Computed values

amorphous InGaZnO4 (cooled at 270 K/ps), O atom (of a hydroxyl; neighbours In at 2.22 Å (which has 6 O), In at 2.24 Å (3 O), Zn at 2.24 Å (5 O); H at 0.967 Å; 0.97 Å from the defect) at interstitial H (charge -1; as a hydroxyl; nearest metals Zn at 2.5 Å, In at 2.5 Å, In at 2.7 Å, Zn at 2.7 Å and Zn at 2.8 Å); HSE06 on r2SCAN geometries (remark: such values missed their lab check; a learned potential made the glass; the structure isn't a minimum in HSE06; it may ionize in a larger cell; metals trap two of the electrons, and in HSE06 such forms are almost never as stable as charge +1; includes a lasting rearrangement of the glass); C_Q(¹⁷O) -6.08 MHz; asymmetry η_Q of the quadrupole coupling tensor 0.34
a-In–Ga–Zn–O with cation ratio In:Ga:Zn = 2:1:1, O atom (bonded to 3 In and 1 Zn at 2.01 to 2.13 Å), sample 2, generated by quenching, no defect introduced; LAK on r2SCAN geometries (remark: such values missed their lab check; a learned potential made the glass); C_Q(¹⁷O) -1.36 MHz
amorphous Ga₂O₃ (a-Ga₂O₃), O atom (bonded to 3 Ga at 1.83 to 1.90 Å) (the lower in coupling of 2 such), sample 4, generated by quenching, no defect introduced; r2SCAN with semicore states (remark: such values missed their lab check; a learned potential made the glass); C_Q(¹⁷O) 4.98 MHz
a-In–Ga–Zn–O with cation ratio In:Ga:Zn = 4:2:3, O atom (bonded to 2 In, 1 Ga and 1 Zn; 2.66 Å from the defect) at an O vacancy holding one H (charge -1; as H on metal; the missing O was bonded to 1 In, 1 Ga and 2 Zn; nearest metals In at 1.4 Å, In at 2.1 Å, In at 2.1 Å, Zn at 3.0 Å and Ga at 3.4 Å); r²SCAN (remark: such values missed their lab check; a learned potential made the glass; metals trap two of the electrons, and in HSE06 such forms are almost never as stable as charge +1); C_Q(¹⁷O) 2.11 MHz; asymmetry η_Q of the quadrupole coupling tensor 0.85
amorphous In-Ga-Zn oxide (In:Ga:Zn = 3:1:1), O atom (bonded to 3 In and 1 Zn; 3.32 Å from the defect) at an O vacancy holding one H (charge +1; as H on metal; the missing O was bonded to 2 In and 2 Zn; nearest metals Zn at 2.0 Å, In at 2.1 Å, In at 2.4 Å, Zn at 2.6 Å and Zn at 3.1 Å); r²SCAN (remark: such values missed their lab check; a learned potential made the glass; the sign means little, as η is near 1); C_Q(¹⁷O) -2.21 MHz; asymmetry η_Q of the quadrupole coupling tensor 0.94
a-In–Ga–Zn–O with cation ratio In:Ga:Zn = 3:1:2, O atom (bonded to 3 In and 1 Zn at 1.93 to 2.21 Å), sample 3, generated by quenching, no defect introduced; r2SCAN with semicore states (remark: such values missed their lab check; a learned potential made the glass); C_Q(¹⁷O) 2.52 MHz
amorphous In-Ga mixed oxide with a molar In-to-Ga ratio of 2:1, O atom (bonded to 2 In and 1 Ga; 3.06 Å from the defect) at an O vacancy holding one H (charge -1; as H on metal; the missing O was bonded to 2 In and 1 Ga; nearest metals In at 1.8 Å, In at 2.2 Å, Ga at 2.9 Å, Ga at 3.2 Å and Ga at 3.2 Å); LAK on r2SCAN geometries (remark: such values missed their lab check; a learned potential made the glass; it may ionize in a larger cell; metals trap two of the electrons, and in HSE06 such forms are almost never as stable as charge +1); C_Q(¹⁷O) 5.73 MHz
amorphous In-Ga-Zn oxide (In:Ga:Zn = 1:4:1), O atom (bonded to 1 In and 3 Ga; to 1 In and 2 Ga without the defect; 3.03 Å from the defect) at an O vacancy holding one H (charge -1; as H on metal; the missing O was bonded to 3 Ga; nearest metals Ga at 1.8 Å, Ga at 2.2 Å, Ga at 2.4 Å, Ga at 2.8 Å and Zn at 3.2 Å); r²SCAN (remark: such values missed their lab check; a learned potential made the glass; it may ionize in a larger cell; metals trap two of the electrons, and in HSE06 such forms are almost never as stable as charge +1); C_Q(¹⁷O) 5.21 MHz; asymmetry η_Q of the quadrupole coupling tensor 0.40
amorphous Ga-Zn mixed oxide with a molar Ga-to-Zn ratio of 2:1, O atom (bonded to 2 Ga and 1 Zn at 1.84 to 1.95 Å), sample 2, generated by quenching, no defect introduced; r2SCAN with semicore states (remark: such values missed their lab check; a learned potential made the glass); C_Q(¹⁷O) 4.47 MHz
a-In–Ga–Zn–O with cation ratio In:Ga:Zn = 3:2:1, O atom (bonded to 4 In; 2.77 Å from the defect) at interstitial H (charge +1; as a hydroxyl; nearest metals Ga at 2.4 Å, In at 2.6 Å, In at 2.9 Å, In at 2.9 Å and In at 3.1 Å); LAK on r2SCAN geometries (remark: such values missed their lab check; a learned potential made the glass; includes a lasting rearrangement of the glass); C_Q(¹⁷O) -2.06 MHz
a-In–Ga–Zn–O with cation ratio In:Ga:Zn = 1:3:6, O atom (bonded to 1 Ga and 3 Zn; 2.90 Å from the defect) at interstitial H (charge +1; as a hydroxyl; nearest metals Zn at 2.5 Å, Zn at 2.5 Å, Zn at 2.5 Å, In at 2.6 Å and Zn at 3.1 Å); LAK on r2SCAN geometries (remark: such values missed their lab check; a learned potential made the glass; the sign means little, as η is near 1); C_Q(¹⁷O) 1.47 MHz
a-In–Ga–Zn–O with cation ratio In:Ga:Zn = 2:3:1, O atom (bonded to 2 In and 1 Zn at 1.86 to 2.14 Å), sample 2, generated by quenching, no defect introduced; HSE06 on r2SCAN geometries (remark: such values missed their lab check; a learned potential made the glass); C_Q(¹⁷O) 3.69 MHz
amorphous In-Zn mixed oxide with a molar In-to-Zn ratio of 1:5, O atom (bonded to 1 In and 3 Zn; 2.96 Å from the defect) (the higher in coupling of 2 such) at an O vacancy holding one H (charge +1; as H on metal; the missing O was bonded to 4 Zn; nearest metals Zn at 1.9 Å, Zn at 2.0 Å, Zn at 2.0 Å, Zn at 2.8 Å and Zn at 3.1 Å); HSE06 on r2SCAN geometries (remark: such values missed their lab check; a learned potential made the glass); C_Q(¹⁷O) 2.87 MHz
amorphous In-Ga-Zn oxide (In:Ga:Zn = 2:2:1), O atom (bonded to 2 In and 1 Ga; 2.72 Å from the defect) at interstitial H (charge -1; as H on metal; nearest metals In at 1.9 Å, In at 2.0 Å, Ga at 2.8 Å, Ga at 3.0 Å and In at 3.3 Å); HSE06 on r2SCAN geometries (remark: such values missed their lab check; a learned potential made the glass; usually not the lowest form at this charge); C_Q(¹⁷O) 6.31 MHz
amorphous In-Ga-Zn oxide (In:Ga:Zn = 1:1:2), O atom (bonded to 1 In, 2 Ga and 1 Zn at 1.86 to 2.39 Å), defect-free, quenched sample 1; HSE06 on r2SCAN geometries (remark: such values missed their lab check; a learned potential made the glass); C_Q(¹⁷O) -2.88 MHz
amorphous In-Zn mixed oxide with a molar In-to-Zn ratio of 1:1, O atom (bonded to 2 In and 2 Zn; 3.35 Å from the defect) at interstitial H (charge -1; as a hydroxyl; nearest metals Zn at 2.7 Å, In at 2.7 Å, In at 2.8 Å, Zn at 2.8 Å and In at 3.0 Å); HSE06 on r2SCAN geometries (remark: such values missed their lab check; a learned potential made the glass; it may ionize in a larger cell; metals trap two of the electrons, and in HSE06 such forms are almost never as stable as charge +1; includes a lasting rearrangement of the glass); C_Q(¹⁷O) 1.87 MHz
a-In–Ga–Zn–O with cation ratio In:Ga:Zn = 1:2:1, O atom (bonded to 1 In, 1 Ga and 1 Zn; to 1 In, 1 Ga and 2 Zn without the defect; 3.18 Å from the defect) at an O vacancy (charge +2; the missing O was bonded to 1 In and 2 Ga; nearest metals Ga at 2.1 Å, In at 2.4 Å, Ga at 2.5 Å, Ga at 3.2 Å and Ga at 3.4 Å); LAK on r2SCAN geometries (remark: such values missed their lab check; a learned potential made the glass); C_Q(¹⁷O) 2.29 MHz
a-In–Ga–Zn–O with cation ratio In:Ga:Zn = 4:1:1, O atom (bonded to 4 In; 3.25 Å from the defect) at an O vacancy holding one H (charge +1; as H on metal; the missing O was bonded to 3 In and 1 Zn; nearest metals Zn at 1.9 Å, In at 2.1 Å, In at 2.2 Å, In at 2.4 Å and In at 3.6 Å); r²SCAN (remark: such values missed their lab check; a learned potential made the glass); C_Q(¹⁷O) -2.97 MHz; asymmetry η_Q of the quadrupole coupling tensor 0.79
amorphous Ga-Zn mixed oxide with a molar Ga-to-Zn ratio of 1:5, O atom (bonded to 1 Ga and 3 Zn; 3.58 Å from the defect) at an O vacancy (charge 0; the missing O was bonded to 1 Ga and 2 Zn; nearest metals Ga at 1.6 Å, Zn at 1.6 Å, Zn at 1.7 Å, Zn at 3.2 Å and Ga at 3.3 Å); LAK on r2SCAN geometries (remark: such values missed their lab check; a learned potential made the glass); C_Q(¹⁷O) 3.81 MHz
a-In–Ga–Zn–O with cation ratio In:Ga:Zn = 5:1:6, O atom (of a hydroxyl; neighbours Zn at 1.99 Å (which has 4 O), Zn at 2.08 Å (4 O), In at 2.35 Å (6 O); H at 0.971 Å; 0.97 Å from the defect) at interstitial H (charge -1; as a hydroxyl; nearest metals Zn at 2.4 Å, Zn at 2.5 Å, In at 2.7 Å, Zn at 2.9 Å and Zn at 3.3 Å); LAK on r2SCAN geometries (remark: such values missed their lab check; a learned potential made the glass; it may ionize in a larger cell; metals trap two of the electrons, and in HSE06 such forms are almost never as stable as charge +1); C_Q(¹⁷O) -6.54 MHz; asymmetry η_Q of the quadrupole coupling tensor 0.09
a-In–Ga–Zn–O with cation ratio In:Ga:Zn = 1:3:2, O atom (bonded to 1 Ga and 3 Zn; 3.99 Å from the defect) at interstitial H (charge -1; as a hydroxyl; nearest metals Ga at 2.5 Å, Zn at 2.5 Å, Ga at 2.6 Å, In at 3.0 Å and Zn at 3.4 Å); r²SCAN (remark: such values missed their lab check; a learned potential made the glass; metals trap two of the electrons, and in HSE06 such forms are almost never as stable as charge +1); C_Q(¹⁷O) -2.67 MHz; asymmetry η_Q of the quadrupole coupling tensor 0.57
a-In–Ga–Zn–O with cation ratio In:Ga:Zn = 2:1:2, O atom (bonded to 1 In, 1 Ga and 1 Zn at 1.85 to 2.17 Å), sample 3, generated by quenching, no defect introduced; r²SCAN (remark: such values missed their lab check; a learned potential made the glass); C_Q(¹⁷O) 4.62 MHz; asymmetry η_Q of the quadrupole coupling tensor 0.37
a-In–Ga–Zn–O with cation ratio In:Ga:Zn = 2:1:3, O atom (bonded to 1 In and 3 Zn; 3.05 Å from the defect) at an O vacancy holding two H (charge 0; as two H on metals; the missing O was bonded to 1 In and 2 Zn; nearest metals Zn at 2.2 Å, In at 2.2 Å, Zn at 2.4 Å, In at 2.9 Å and Zn at 3.2 Å); LAK on r2SCAN geometries (remark: such values missed their lab check; a learned potential made the glass; the sign means little, as η is near 1); C_Q(¹⁷O) -1.63 MHz
amorphous In₂O₃ (a-In₂O₃), O atom (bonded to 4 In; 3.58 Å from the defect) at interstitial H (charge -1; as a hydroxyl; nearest metals In at 2.4 Å, In at 2.5 Å, In at 2.6 Å, In at 2.8 Å and In at 3.1 Å); r²SCAN (remark: such values missed their lab check; a learned potential made the glass; the structure isn't a minimum in HSE06; metals trap two of the electrons, and in HSE06 such forms are almost never as stable as charge +1; includes a lasting rearrangement of the glass; the sign means little, as η is near 1); C_Q(¹⁷O) -2.01 MHz; asymmetry η_Q of the quadrupole coupling tensor 0.96
amorphous Ga-Zn mixed oxide with a molar Ga-to-Zn ratio of 5:1, O atom (bonded to 2 Ga and 1 Zn; 3.73 Å from the defect) at an O vacancy holding one H (charge +1; as H on metal; the missing O was bonded to 2 Ga and 2 Zn; nearest metals Ga at 1.9 Å, Zn at 2.0 Å, Zn at 2.3 Å, Ga at 2.4 Å and Ga at 3.2 Å); LAK on r2SCAN geometries (remark: such values missed their lab check; a learned potential made the glass); C_Q(¹⁷O) 5.44 MHz
amorphous Ga-Zn mixed oxide with a molar Ga-to-Zn ratio of 1:1, O atom (bonded to 1 Ga and 3 Zn; 3.00 Å from the defect) at an O vacancy holding one H (charge -1; as H on metal; the missing O was bonded to 2 Ga and 2 Zn; nearest metals Ga at 1.3 Å, Zn at 1.8 Å, Zn at 2.1 Å, Zn at 3.2 Å and Zn at 3.4 Å); LAK on r2SCAN geometries (remark: such values missed their lab check; a learned potential made the glass; metals trap two of the electrons, and in HSE06 such forms are almost never as stable as charge +1); C_Q(¹⁷O) 3.60 MHz
amorphous In-Ga oxide (In:Ga = 3:1), O atom (neighbours In at 2.02 Å (which has 4 O), In at 2.06 Å (6 O), In at 2.22 Å (6 O); 3.05 Å from the defect) at an O vacancy holding one H (charge +1; as H on metal; the missing O was bonded to 3 In and 1 Ga; nearest metals Ga at 1.8 Å, In at 2.3 Å, In at 2.4 Å, In at 2.8 Å and In at 3.7 Å); HSE06 on r2SCAN geometries (remark: such values missed their lab check; a learned potential made the glass); C_Q(¹⁷O) 5.84 MHz; asymmetry η_Q of the quadrupole coupling tensor 0.22